Computed values

HSE06 on r²SCAN geometries gives an O atom (bonded to 1 In and 2 Ga; 3.34 Å from the defect) at interstitial H (charge +1; as a hydroxyl; nearest metals Ga at 2.3 Å, In at 2.6 Å, Ga at 2.7 Å, In at 2.9 Å and In at 2.9 Å) in amorphous In-Ga-O with In:Ga = 1:5 (remark: such values missed their lab check; a learned potential made the glass) an electric quadrupole coupling constant C_Q of the O-17 nucleus of 6.12 MHz.
HSE06 on r²SCAN geometries gives an O atom (bonded to 2 Ga and 1 Zn; 3.33 Å from the defect) at interstitial H (charge -1; as H on metal; nearest metals Zn at 1.8 Å, In at 1.9 Å, Ga at 2.9 Å, Zn at 2.9 Å and In at 3.1 Å) in amorphous In-Ga-Zn oxide (In:Ga:Zn = 1:4:1) (remark: such values missed their lab check; a learned potential made the glass; usually not the lowest form at this charge) an electric quadrupole coupling constant C_Q of the O-17 nucleus of 4.98 MHz.